In3Au2Co2Sb3 (P3m1)
functional: hybrid DFT (HSE06)
remark: without LO-TO splitting
highest-frequency Γ mode without LO–TO splitting: 223 cm-1

1T-hafnium ditelluride (P-3m1)
functional: DFT (LDA)
remark: without LO-TO splitting
highest-frequency Γ mode without LO–TO splitting: 187 cm-1

rock-salt thallium(I) chloride, (110)-plane biaxial strain: +2%
functional: DFT-PBEsol
remark: without LO-TO splitting
highest-frequency Γ mode without LO–TO splitting: 78 cm-1
experiment: unstrained TlCl (Pm-3m): zone-centre TO phonon 63.7 cm⁻¹ (single crystal, 298 K)

Al2GaMn (I4/mmm)
functional: hybrid DFT (HSE06)
remark: doubtful; without LO-TO splitting
highest-frequency Γ mode without LO–TO splitting: 294 cm-1